Computed values

Compound & Space group & Case & Functional & Result \\
\hline
diindium selenide & Cmcm, No. 63 & - & PBEsol & D(E) averaged from about 0.2 eV below to about 0.2 eV above E$_{F}$ 0.274 states/eV per atom \\
Pd$_{2}$Co & I4/mmm, No. 139 & - & r2SCAN & D(E) averaged from about 0.2 eV below to about 0.2 eV above E$_{F}$ 0.700 states/eV per atom; Fermi-surface average of v$_{F}$ 4.618 10⁵ m/s; spin polarization near the Fermi level -61.21 %; largest local magnetic moment (spin contribution) 2.243 μ_B \\
MoCoP$_{2}$(10$\bar{1}$0) surface & P6$_{3}$/mmc, No. 194 & 14.2 Å thick film & HSE12 & D(E) averaged from about 0.2 eV below to about 0.2 eV above E$_{F}$ 0.325 states/eV per atom \\
Sn$_{2}$In$_{2}$Cu & C2/c, No. 15 & - & r2SCAN & D(E) averaged from about 0.2 eV below to about 0.2 eV above E$_{F}$ 0.371 states/eV per atom \\